Calculated properties

InGaZnO4 in the amorphous phase, H atom (of a hydroxyl; nearest O at 0.970 and 2.23 Å; its O has Zn at 2.00 Å (which has 4 O), In at 2.17 Å (5 O)) at interstitial H (charge +1; as a hydroxyl; nearest metals Zn at 2.4 Å, Ga at 2.5 Å, In at 2.8 Å, In at 2.9 Å and Zn at 2.9 Å) by HSE06 on r²SCAN geometries (remark: such values missed their lab check, which had only other elements; a learned potential made the glass; includes a lasting rearrangement of the glass) -> quadrupole coupling C_Q of ²H 0.286 MHz, field-gradient asymmetry η 0.02